Simulation summary

trigonal Ca6SO2Cl6 in P-31m
functional: rev-vdW-DF2
remark: doubtful: it includes the strain energy of another functional's geometry
energy of mixing ΔE_mix (reference states: Ca2SCl2 and Ca2OCl2, both in space group P-3m1): 33.13 meV/atom